Benchmark for KIO3 (P1)

Density: measured: 3.99 g/cm³ | calculated: DFT (r2SCAN) 4.01 g/cm³
Static dielectric constant: measured: 10 (293 K, at 100 kHz); 16.85 (298 K, at 2 MHz); 16.9 (at 2 MHz) | calculated: DFT (r2SCAN) 7.7